Computed values

At the DFT (LDA) level, MgZnY4O8 [F-43m] shows a mean electronic relative permittivity of 3.991, a long-wavelength refractive index (mean over directions) of 1.998 and a birefringence (extraordinary less ordinary index) of 0.000.

At the DFT-HSE06 level, tetragonal CrWZr4 [P4/mmm, #123] (remark: without LO-TO splitting) shows a top optical phonon of 184 cm⁻¹.

At the DFT-PBEsol level, tetragonal InMoZn2 [P4/mmm, #123] shows a resistivity times mean free path, ρλ (along c) of 11.05 10⁻¹⁶ Ω m².

At the DFT-r2SCAN level, tetragonal ordered Ge0.375Si0.625 [I-42m, #121] shows a lowest optical phonon at the zone centre (negative if imaginary) of 117.0 cm⁻¹.

According to LAK, cubic AgCuScSi [F-43m, #216] has a volume of 16.2 Å³ per atom.

At the DFT-r2SCAN level, orthorhombic ordered Ga0.5Al0.5As0.75Sb0.25 [Amm2, #38] shows an energy of formation of -0.44 eV per atom.

At the AM05 level, tetragonal Al2Sc2Zr [I4/mmm, #139] shows a density of states within about 0.2 eV of the Fermi level of 0.941 states/eV per atom.

According to DFT-HSE06, monoclinic AlN6Sc5 [P2/m, #10] has a mean electron mass of 0.28 electron masses.

At the mBJ level, tetragonal ordered Rb2Se0.5Te0.5 [P4/mmm, #123] shows a calculated smallest direct gap of 3.830 eV.

At the DFT-r2SCAN level, monoclinic BrCd3I2P [Pm, #6] (using the Cd3PClI2 cell parameters) (remark: without LO-TO splitting) shows a top optical phonon of 349 cm⁻¹.

At the DFT-r2SCAN level, InSbO4 [F-43m] shows an energy of formation of -1.23 eV per atom.

According to PET-OMat-S (machine-learned potential), trigonal Ru3Sc2Sn [P-3m1, #164] has a volume of 16.6 Å³ per atom.

According to revTPSS, CaIrRuSi2 [I-4m2] has an energy of formation of -0.84 eV per atom.

At the DFT-PBEsol level, wurtzite BeSe shows a calculated band gap of 3.10 eV. As measured, BeSe (F-43m) has a band gap of 4.0 eV.

At the DFT-PBEsol level, Ag2CdSiS4 [Pmn21] (+2.4% biaxial strain in the (010) plane, other dimensions held) (remark: without LO-TO splitting) shows a top optical phonon of 489 cm⁻¹.

At the DFT-r2SCAN level, rhombohedral AuBa2ClO2 [R-3m, #166] shows a lowest optical phonon at the zone centre (negative if imaginary) of 43.59 cm⁻¹, a mean electronic relative permittivity of 3.480, a long-wavelength refractive index (mean over directions) of 1.865 and a birefringence (extraordinary less ordinary index) of -0.014.

According to DSH, orthorhombic Cs3O2S2Ta [Imm2, #44] (under an applied pressure of 0.5 GPa) has a calculated smallest direct gap of 5.685 eV.

At the DFT-PBEsol level, tetragonal AuCuNi2 [P4/mmm, #123] shows a lowest optical phonon at the zone centre (negative if imaginary) of 136.2 cm⁻¹.

According to HISS+SOC, trigonal AlF6HgRb [P312, #149] has a mean electron mass of 0.81 electron masses.

According to DFT-PBEsol, tetragonal HfInZnZr [P4mm, #99] has an elastic Debye temperature of 279.9 K.

According to SevenNet-l3i5 (machine-learned potential), Sc2SbBi [P63/mmc] (+0.5% biaxial strain in the (0001) plane) has a lowest optical phonon at the zone centre (negative if imaginary) of 47.27 cm⁻¹.

According to AM05, tetragonal NbTiZn2 [P4/mmm, #123] has an energy of formation of -0.17 eV per atom.

At the GW (G0W0 from r2SCAN) level, rhombohedral Al2N5Sc2Y [R3m, #160] shows a calculated band gap of 1.02 eV.

At the PET-MAD-S 1.6 (machine-learned potential) level, trigonal AgCs2F6Ga [P-3m1, #164] shows an elastic constant C44 of 5.79 GPa and a Poisson's ratio (Hill average) of 0.272.